Simulation summary

DFT (r2SCAN) predicts that the (311) facet of SnAu2Li (#225) has a surface energy of 0.63 J m-2.
r²SCAN+rVV10 gives the (02-21) surface of Au2Cd3 (P-3m1) (remark: perhaps lowered by a distortion) a surface energy of 0.97 J m-2.